Simulation summary

| crystal | symmetry | functional | result |
|---|---|---|---|
| SrLaF5 | P4/mmm | r2SCAN+rVV10 | mass density 5.60 g cm⁻³; ΔE vs. competing phases 90 meV per atom; cohesion energy 5.87 eV per atom |
| Cs2PtH4 | P42/mnm | r²SCAN | calculated bandgap 3.6 eV |
| MgNiO2 | I4_1/amd | r2SCAN+U | largest atomic magnetic moment 1.66 μB; magnetization 0.00 T; FM stabilisation energy against the most favourable competing order -86 meV per magnetic atom |
| RbCrS2 | R-3m | r²SCAN | mass density 3.87 g cm⁻³; ΔE vs. competing phases -27 meV per atom; cohesion energy 3.75 eV per atom |